Pt$_{2}$Bi$_{3}$Te (space group P$\bar{3}$, no. 147), Se$_{\mathrm{Te}}$, 1 in every 6 substituted
functional: AM05
remark: doubtful: it includes the strain energy of another functional's geometry
ΔE$_{sub}$: 0.09 eV

YInBi2 (space group P4/mmm)
functional: r2SCAN
lattice parameter a: 4.240 angstrom
c lattice constant: 6.533 angstrom
ρ$_{calc}$: 8.791 g/cm3
average nearest-neighbour interatomic distance: 3.191 angstrom
shortest interatomic distance d$_{min}$: 3.116 angstrom